Crystal; Case; Method; Remark; Fermi contact term a_iso for ⁶⁷Zn [MHz]; Smallest-magnitude ⁶⁷Zn A-tensor principal component [MHz]; Principal ⁶⁷Zn hyperfine coupling constant of intermediate magnitude [MHz]; Largest-magnitude ⁶⁷Zn A-tensor principal component [MHz]
low-density amorphous structure of InGaZnO₄ at 5.24 grams per cubic centimetre; "Zn atom (neighbours O at 1.90, 1.95, 2.07 and 2.11 Å; H at 1.77 Å; nearest metal Ga at 2.91 Å; 1.77 Å from the defect) at interstitial H (charge 0; as H on metal; nearest metals Zn at 1.8 Å, In at 2.4 Å, Zn at 2.6 Å, In at 2.7 Å and Zn at 2.8 Å)"; LAK on r²SCAN geometries; "a learned potential made the glass; the structure isn't a minimum in HSE06; the isotropic part lacks core polarization; this form is never the stable one in HSE06"; -78.4; -63.5; -71.9; -99.8